compound  case  method  remark  result
*HCOOH → *CHOH + *O on Ru(0001) predosed with chlorine to 5.9 atoms nm⁻²  supercell area of 1.02 nm²  harmonic transition-state theory on RPBE//rev-vdW-DF2  an adsorbed state may be short-lived  log10 of the reverse reaction rate per site in s⁻¹ at unit coverages and 300 °C 5.7
SiH<sub>3</sub>F* → SiH<sub>3</sub>* + F* on the Ni/Si-terminated NiSi(010) surface (lattice parameters b < a < c)  -  harmonic transition-state theory on optB88-vdW//rev-vdW-DF2  the same calculation in rev-vdW-DF2 missed its lab check on barriers; a pose with a barely broken bond is lower  log10 of the reverse reaction rate per site in s⁻¹ at unit coverages and 300 °C 2.6
Si<sub>3</sub>H<sub>8</sub>* dissociation to SiH<sub>3</sub>SiHSiH<sub>3</sub>* + H* over Si-terminated HfSi(210) (lattice constants b < c < a)  -  harmonic transition-state theory on optB88-vdW//rev-vdW-DF2  the same calculation in rev-vdW-DF2 missed its lab check on barriers; the barrier may be too low, as DFT didn't follow the whole path  log10 of the reverse reaction rate per site in s⁻¹ at unit coverages and 300 °C 7.4; log10 of the fraction of gas-phase collisions with the surface that lead to reaction at 300 °C 0.0
acac(ads) + N<sub>2</sub>H<sub>4</sub>(ads) → Hacac(ads) + NH<sub>2</sub>NH(ads) on Rh(100)  Hacac: acetylacetone (enol), acac: acetylacetonate  harmonic transition-state theory on rev-vdW-DF2  this method missed its lab check on barriers  log10 of the reverse reaction rate per site in s⁻¹ at unit coverages and 300 °C 6.5
H<sub>2</sub>O<sub>2</sub>(ads) → 2 OH(ads) on Mo(110)  -  harmonic transition-state theory on rev-vdW-DF2  this method missed its lab check on barriers; no saddle, as the path falls straight to the products; a reactant or product has no intact minimum  log10 of the reverse reaction rate per site in s⁻¹ at unit coverages and 300 °C -32.1
surface reaction CH<sub>3</sub>(a) → CH<sub>2</sub>(a) + H(a) on Ir(211) with CH<sub>3</sub> preadsorbed at 8.2 nm⁻²  supercell area of 1.09 nm²  harmonic transition-state theory on r2SCAN+rVV10//rev-vdW-DF2  the same calculation in rev-vdW-DF2 missed its lab check on clean surfaces' barriers; the layer rearranges into a higher form than its reference, and a lower one may exist; the barrier may be too high, as the path starts above the reactants' lowest state  log10 of the reverse reaction rate per site in s⁻¹ at unit coverages and 300 °C 6.4